Calculations on V_O near the a-HfO2/a-InGaZnO4 interface (site with 1 Ga, 2 Hf and 1 Zn neighbors in amorphous HfO2, 0.8 Å away from interface 1) with TASK (remark: one site in one model; shallow levels aren't counted; a nearby site is lower; a lower state of another sort isn't counted; includes a wider rearrangement of the stack; a lower structure may be missing) yield a Fermi-level-independent charge state in the band gap of amorphous InGaZnO4 of 2 e.

With HISS, we obtain for near-interfacial V_O defect containing 2 added F atoms, a-Al2O3 on a-InGaZnO4 (d_int = 0.6 Å (in a-Al2O3, from interface #1)) (remark: one site in one model; shallow levels aren't counted; includes a wider rearrangement of the stack) a Fermi-level-independent charge state in the band gap of amorphous InGaZnO4 of 0.00 e.

Calculations on an O vacancy with added 2 F near the interface of amorphous SiO2 on amorphous InGaZnO4 (model 2) (d_int = 1.8 Å (in a-SiO2, from interface #2)) with DFT-r2SCAN (remark: one site in one model; shallow levels aren't counted) yield a Fermi-level-independent charge state in the band gap of amorphous InGaZnO4 of 0.00 e.